{"formula": "Ba3NiRuSbO9", "sg": "P-3m1", "xc": "r²SCAN+U", "bulk over shear modulus": 2.06, "longitudinal sound speed [km/s]": 5.46, "transverse sound speed [km/s]": 2.97, "mean sound speed [km/s]": 3.31, "Debye temperature [K]": 409, "minimum lattice thermal conductivity [W/(m K)]": 1.1}
{"formula": "monoclinic CoRhF₆", "sg": "C2", "xc": "r²SCAN+U", "bulk over shear modulus": 1.90, "longitudinal sound speed [km/s]": 4.94, "transverse sound speed [km/s]": 2.75, "mean sound speed [km/s]": 3.06, "Debye temperature [K]": 400, "minimum lattice thermal conductivity [W/(m K)]": 1.1}
{"formula": "In3O3N", "sg": "R-3m", "xc": "DFT-r2SCAN", "bulk over shear modulus": 2.68, "longitudinal sound speed [km/s]": 5.85, "transverse sound speed [km/s]": 2.92, "mean sound speed [km/s]": 3.28, "Debye temperature [K]": 408, "minimum lattice thermal conductivity [W/(m K)]": 1.1}
{"formula": "Ni3CuO", "sg": "Pm-3m", "xc": "DFT-r2SCAN", "remark": "metallic, and in good metals electrons carry most of the heat", "bulk over shear modulus": 2.87, "longitudinal sound speed [km/s]": 5.64, "transverse sound speed [km/s]": 2.75, "mean sound speed [km/s]": 3.09, "Debye temperature [K]": 420, "minimum lattice thermal conductivity [W/(m K)]": 1.3}
{"formula": "orthorhombic BaTbAgTe₃", "sg": "Cmcm", "xc": "r²SCAN+rVV10", "bulk over shear modulus": 1.96, "longitudinal sound speed [km/s]": 3.17, "transverse sound speed [km/s]": 1.75, "mean sound speed [km/s]": 1.95, "Debye temperature [K]": 182, "minimum lattice thermal conductivity [W/(m K)]": 0.37}
{"formula": "Mg3MnSe4", "sg": "Pmn21", "xc": "r²SCAN+rVV10", "bulk over shear modulus": 3.28, "longitudinal sound speed [km/s]": 4.52, "transverse sound speed [km/s]": 2.11, "mean sound speed [km/s]": 2.37, "Debye temperature [K]": 239, "minimum lattice thermal conductivity [W/(m K)]": 0.56}
{"formula": "trigonal BaTaSbS₆", "sg": "P312", "xc": "r²SCAN+rVV10", "bulk over shear modulus": 3.64, "longitudinal sound speed [km/s]": 3.77, "transverse sound speed [km/s]": 1.69, "mean sound speed [km/s]": 1.90, "Debye temperature [K]": 189, "minimum lattice thermal conductivity [W/(m K)]": 0.44}
{"formula": "Ta3Cr8Al", "sg": "P3m1", "xc": "DFT-r2SCAN", "remark": "metallic, and in good metals electrons carry most of the heat", "bulk over shear modulus": 2.64, "longitudinal sound speed [km/s]": 6.01, "transverse sound speed [km/s]": 3.01, "mean sound speed [km/s]": 3.38, "Debye temperature [K]": 424, "minimum lattice thermal conductivity [W/(m K)]": 1.2}
{"formula": "trigonal BiNiTe", "sg": "P3m1", "xc": "r²SCAN+rVV10", "remark": "metallic, and in good metals electrons carry most of the heat", "bulk over shear modulus": 2.55, "longitudinal sound speed [km/s]": 2.91, "transverse sound speed [km/s]": 1.47, "mean sound speed [km/s]": 1.65, "Debye temperature [K]": 172, "minimum lattice thermal conductivity [W/(m K)]": 0.40}
{"formula": "monoclinic ZrTi₂Ni₄As₄", "sg": "Pm", "xc": "DFT-r2SCAN", "remark": "metallic, and in good metals electrons carry most of the heat", "bulk over shear modulus": 2.17, "longitudinal sound speed [km/s]": 5.79, "transverse sound speed [km/s]": 3.09, "mean sound speed [km/s]": 3.46, "Debye temperature [K]": 416, "minimum lattice thermal conductivity [W/(m K)]": 1.1}
{"formula": "monoclinic La₂B₈O₁₅", "sg": "P2/c", "xc": "DFT-r2SCAN", "bulk over shear modulus": 1.53, "longitudinal sound speed [km/s]": 8.76, "transverse sound speed [km/s]": 5.17, "mean sound speed [km/s]": 5.73, "Debye temperature [K]": 830, "minimum lattice thermal conductivity [W/(m K)]": 2.5}
{"formula": "Hf2RhCu", "sg": "P4/mmm", "xc": "DFT-r2SCAN", "remark": "metallic, and in good metals electrons carry most of the heat", "bulk over shear modulus": 3.47, "longitudinal sound speed [km/s]": 4.22, "transverse sound speed [km/s]": 1.93, "mean sound speed [km/s]": 2.17, "Debye temperature [K]": 252, "minimum lattice thermal conductivity [W/(m K)]": 0.68}
{"formula": "cubic CaIrP", "sg": "P2₁3", "xc": "DFT-r2SCAN", "remark": "metallic, and in good metals electrons carry most of the heat", "bulk over shear modulus": 3.81, "longitudinal sound speed [km/s]": 4.54, "transverse sound speed [km/s]": 2.00, "mean sound speed [km/s]": 2.26, "Debye temperature [K]": 249, "minimum lattice thermal conductivity [W/(m K)]": 0.65}
{"formula": "tetragonal Ba₂La₂Cu₂Ti₂O₁₁", "sg": "P4/mmm", "xc": "DFT-r2SCAN", "bulk over shear modulus": 1.78, "longitudinal sound speed [km/s]": 6.30, "transverse sound speed [km/s]": 3.57, "mean sound speed [km/s]": 3.97, "Debye temperature [K]": 504, "minimum lattice thermal conductivity [W/(m K)]": 1.4}
{"formula": "monoclinic Pt₄Cu₃Ga₂", "sg": "C2/m", "xc": "DFT-r2SCAN", "remark": "metallic, and in good metals electrons carry most of the heat", "bulk over shear modulus": 3.99, "longitudinal sound speed [km/s]": 4.26, "transverse sound speed [km/s]": 1.85, "mean sound speed [km/s]": 2.09, "Debye temperature [K]": 259, "minimum lattice thermal conductivity [W/(m K)]": 0.77}
{"formula": "tetragonal FeAu₄", "sg": "I4/mmm", "xc": "DFT-r2SCAN", "remark": "metallic, and in good metals electrons carry most of the heat", "bulk over shear modulus": 5.58, "longitudinal sound speed [km/s]": 3.34, "transverse sound speed [km/s]": 1.27, "mean sound speed [km/s]": 1.44, "Debye temperature [K]": 168, "minimum lattice thermal conductivity [W/(m K)]": 0.50}
{"formula": "SrCaSe2", "sg": "R-3m", "xc": "r²SCAN+rVV10", "bulk over shear modulus": 1.49, "longitudinal sound speed [km/s]": 4.73, "transverse sound speed [km/s]": 2.81, "mean sound speed [km/s]": 3.12, "Debye temperature [K]": 305, "minimum lattice thermal conductivity [W/(m K)]": 0.62}
{"formula": "Nb5Au2", "sg": "I4/mmm", "xc": "DFT-r2SCAN", "remark": "metallic, and in good metals electrons carry most of the heat", "bulk over shear modulus": 5.14, "longitudinal sound speed [km/s]": 4.48, "transverse sound speed [km/s]": 1.76, "mean sound speed [km/s]": 2.00, "Debye temperature [K]": 227, "minimum lattice thermal conductivity [W/(m K)]": 0.65}
{"formula": "monoclinic C₁₂H₁₀Cl₂Cu₂N₂", "sg": "P2₁/c", "xc": "r²SCAN+rVV10", "bulk over shear modulus": 3.20, "longitudinal sound speed [km/s]": 3.49, "transverse sound speed [km/s]": 1.64, "mean sound speed [km/s]": 1.84, "Debye temperature [K]": 252, "minimum lattice thermal conductivity [W/(m K)]": 0.79}
{"formula": "triclinic Na₂Mn₃O₇", "sg": "P1̄", "xc": "r²SCAN+U", "bulk over shear modulus": 2.73, "longitudinal sound speed [km/s]": 5.91, "transverse sound speed [km/s]": 2.93, "mean sound speed [km/s]": 3.29, "Debye temperature [K]": 435, "minimum lattice thermal conductivity [W/(m K)]": 1.3}
{"formula": "rhombohedral YMg₂Rh₄Sn", "sg": "R3̄m", "xc": "DFT-r2SCAN", "remark": "metallic, and in good metals electrons carry most of the heat", "bulk over shear modulus": 2.09, "longitudinal sound speed [km/s]": 5.20, "transverse sound speed [km/s]": 2.81, "mean sound speed [km/s]": 3.13, "Debye temperature [K]": 367, "minimum lattice thermal conductivity [W/(m K)]": 0.93}
{"formula": "tetragonal FeCoRhPt", "sg": "I4̄m2", "xc": "DFT-r2SCAN", "remark": "metallic, and in good metals electrons carry most of the heat", "bulk over shear modulus": 2.31, "longitudinal sound speed [km/s]": 5.07, "transverse sound speed [km/s]": 2.66, "mean sound speed [km/s]": 2.97, "Debye temperature [K]": 373, "minimum lattice thermal conductivity [W/(m K)]": 1.0}
{"formula": "Y3Sc2Ag3", "sg": "Immm", "xc": "DFT-r2SCAN", "remark": "metallic, and in good metals electrons carry most of the heat", "bulk over shear modulus": 2.15, "longitudinal sound speed [km/s]": 4.28, "transverse sound speed [km/s]": 2.30, "mean sound speed [km/s]": 2.56, "Debye temperature [K]": 264, "minimum lattice thermal conductivity [W/(m K)]": 0.59}
{"formula": "monoclinic Mg₈Ni₂Pt", "sg": "C2/m", "xc": "DFT-r2SCAN", "remark": "metallic, and in good metals electrons carry most of the heat", "bulk over shear modulus": 2.33, "longitudinal sound speed [km/s]": 4.49, "transverse sound speed [km/s]": 2.35, "mean sound speed [km/s]": 2.62, "Debye temperature [K]": 300, "minimum lattice thermal conductivity [W/(m K)]": 0.75}